Computed values

## Hg2TaOF5 (P1)
G0W0 with the Bethe-Salpeter equation (from r2SCAN) results
remark: estimated for the indirect exciton, with the direct one at 4.77 eV
calculated optical gap E_opt from G_0W_0 plus the Bethe-Salpeter equation: 4.62 eV

## Pt2Te3 (#166)
r2SCAN with spin-orbit coupling results
electronic band gap (r2SCAN meta-GGA, SOC included): 0.00 eV

## CuMgDy (#189)
DFT-r2SCAN results
cell volume per atom: 21 Å^3/atom

## SnS2 (Pc)
HSE06+D3 results
heat of formation: -0.4 eV/atom
measured: SnS2 (P-3m1): formation enthalpy -167 kJ/mol (298 K)

## W4Rb2O13 (#3)
DFT-r2SCAN results
electronic dielectric constant: 3.84
lowest optical phonon frequency at Γ: 52 1/cm
maximum zone-center phonon frequency with LO-TO splitting: 986 1/cm
average frequency ω_avg of the polar lattice vibrations: 133 1/cm

## FrUTaO6 (Imma), no spin
DFT-r2SCAN results
calculated band gap: 2.0 eV

## Be3Li2K2F10 (#13)
r2SCAN+rVV10 results
lowest optical phonon frequency at Γ: 37 1/cm

## Li2Si2O5 (#37)
DFT-r2SCAN results
calculated direct gap Eg^dir: 6.05 eV

## cubic AgRb2SbCl6
DFT-HSE06 results
calculated band gap: 2.2 eV

## RbBrF (R-3m)
r2SCAN+rVV10 results
net magnetic moment μ: 0.0 μB per atom

## NiLaSb3 (#107)
DFT-r2SCAN results
crystal density: 7.24 g/cm^3
signed distance to the hull of all other phases (positive above): 243 meV atom⁻¹
E_coh per atom: 3.73 eV/atom
DOS at the Fermi level: 0.66 per eV per atom

## double perovskite ScBa2SbO6
r2SCAN+rVV10 results
heat of formation: -3.0 eV/atom

## Au2PdO4 (#65)
DFT-r2SCAN results
pressure derivative of the highest zone-centre vibrational frequency: 1.37 cm⁻¹ per GPa
−∂ln ω/∂ln V of the highest-frequency phonon at Γ: 0.09
dω/dP of the highest Raman-active mode: 1.20 cm⁻¹ per GPa
smallest zone-centre mode Grüneisen parameter γi (ω > 50 cm⁻¹): -0.04
bulk modulus B under hydrostatic conditions: 42 GPa
maximum phonon frequency ω_max at the Gamma point (no NAC): 666 1/cm

## BaSn2BrF5 (P4mm)
DFT-r2SCAN results
heat of formation: -2.8 eV/atom

## half-Heusler PtMgSb, wavelength: 633, thickness: 10
DFT-PBEsol results
lowest plasma energy Ep over electric-field directions: 6.11 eV
optical reflectance for 633 nm light: 32 %
Q_LSP (−ε′/ε″) at 633 nm: 0.19
CIELAB L*: 56
redness (a*): 10
yellowness (b*): -16

## BiYTe4 (#129)
r2SCAN+rVV10 results
heat of formation: -0.7 eV/atom